DFT results

transition-state theory on optB88-vdW//r²SCAN+rVV10 predicts that the reaction Mo(NtBu)2(NMe2)2 → Mo(NtBu)2(NMe2)* + NMe2* (Mo(NtBu)2(NMe2)2 = bis(tert-butylimido)bis(dimethylamido)molybdenum) on model of the native oxide film on cobalt, wurtzite CoO(0001) with bridging OH at a surface density of 5.7 nm⁻² (supercell area 1.40 nm², p_gas = 10 Pa) (remark: r2SCAN+rVV10 missed its lab check on sticking probabilities; a lower path may exist; this method nearly closes the oxide's gap; with estimated vibrations) has a log10 of the first-order rate constant for reaction of the adsorbed species, in s⁻¹, at 250 °C of 5.8.
transition-state theory on rev-vdW-DF2//r²SCAN+rVV10 predicts that the reaction [C4H10O3P]* + Ru(tmm)(CO)3 → [C4H10O3P]Ru(tmm)(CO)2* + CO (Ru(tmm)(CO)3 = tricarbonyl(trimethylenemethane)ruthenium) at a full inhibitor layer of butylphosphonic acid (bound by BuPO3H2 → PC4H10O3* + ½ H2; 4.8 per nm²), less one molecule per cell, on bare (111) face of platinum (supercell area 1.67 nm², p_gas = 10 Pa) (remark: not checked against measurements; from a constrained structure, not a true saddle; the reference layer relaxed to a lower form; with estimated vibrations) has a log10 of the first-order rate constant for reaction of the adsorbed species, in s⁻¹, at 250 °C of -5.9.
transition-state theory on rev-vdW-DF2//r²SCAN+rVV10 gives the reaction Mo(CO)3(cht·H)* + H2 → MoH(CO)3(cht·H)* + H* (with that H on an atom that held the fragment) on methylated amorphous SiO2 (a model of SiOCH), with 2.8 Si-CH3 and 1.4 OH per nm², carrying the product of O-H* + Mo(cht)(CO)3 → O-Mo(CO)3(cht·H)* (supercell area 1.45 nm², p_gas = 10 Pa) (remark: not checked against measurements; a higher saddle may lie on the way; one patch of a glass that a learned potential made; the precursor's own reaction is doubtful; the slab may have a lower form; with estimated vibrations) a log10 of the first-order rate constant for reaction of the adsorbed species, in s⁻¹, at 250 °C of 0.7.
transition-state theory on rev-vdW-DF2//r²SCAN+rVV10 gives the reaction Ru(chd)(CO)3 → Ru(CO)3* + chd* (Ru(chd)(CO)3 = tricarbonyl(1,3-cyclohexadiene)ruthenium) on bare (0001) face of cobalt (supercell area 0.84 nm², p_gas = 10 Pa) (remark: this method missed its lab check on sticking probabilities; from a constrained structure, not a true saddle; with estimated vibrations) a log10 of the first-order rate constant for reaction of the adsorbed species, in s⁻¹, at 250 °C of 3.5.
transition-state theory on rev-vdW-DF2//r²SCAN+rVV10 gives the reaction TiI4 → TiI3* + I* at a full inhibitor layer of butanethiol (bound by BuSH → C4H9S* + ½ H2; 6.1 per nm²) on bare (111) face of copper (supercell area 1.48 nm², p_gas = 10 Pa) (remark: not checked against measurements; a surface atom is drawn up, over an unknown barrier; from a constrained structure, not a true saddle; its electronic state is in doubt; with estimated vibrations) a log10 of the first-order rate constant for reaction of the adsorbed species, in s⁻¹, at 400 °C of -9.0.
transition-state theory on rev-vdW-DF2//r²SCAN+rVV10 predicts that the reaction [C11H19O2]* + Mo(CO)6 → [C11H19O2]Mo(CO)5* + CO at a full inhibitor layer of 2,2,6,6-tetramethyl-3,5-heptanedione (enol) (bound by Hthd → C11H19O2* + ½ H2; 1.7 per nm²) on pristine (100) surface of TiN (supercell area 1.78 nm², p_gas = 10 Pa) (remark: not checked against measurements; from a constrained structure, not a true saddle; its electronic state is in doubt; with estimated vibrations) has a log10 of the first-order rate constant for reaction of the adsorbed species, in s⁻¹, at 250 °C of -13.5.
transition-state theory on HSE06-D3(BJ)//r²SCAN+rVV10 gives the reaction [C5H7O2]* + HfCpCl3 → Cl* + [C5H7O2]Hf(C5H5)Cl2* (HfCpCl3 = trichloro(cyclopentadienyl)hafnium) at a full inhibitor layer of acetylacetone (enol) (bound by Hacac + OH* → C5H7O2* + H2O; 3.3 per nm²), less one molecule per cell, on amorphous HfO₂ film surface with an areal OH density of 6.7/nm² (supercell area 1.19 nm², p_gas = 10 Pa) (remark: not checked against measurements; a higher saddle may lie on the way; an unconfirmed saddle; one patch of a glass that a learned potential made; with estimated vibrations) a log10 of the first-order rate constant for reaction of the adsorbed species, in s⁻¹, at 250 °C of 2.7.
transition-state theory on optB88-vdW//r²SCAN+rVV10 predicts that the reaction MoO2Cl2 → MoOCl2* + O* at a full inhibitor layer of 1-octanethiol (bound by OctSH → C8H17S* + ½ H2; 5.9 per nm²), less one molecule per cell, on bare (110) face of molybdenum (supercell area 1.54 nm², p_gas = 10 Pa) (remark: not checked against measurements; from a constrained structure, not a true saddle; its electronic state is in doubt; the inhibitors move aside, over an unknown barrier; the reference layer relaxed to a lower form; the top may be a constrained point on the way into the layer; with estimated vibrations) has a log10 of the first-order rate constant for reaction of the adsorbed species, in s⁻¹, at 400 °C of 8.0.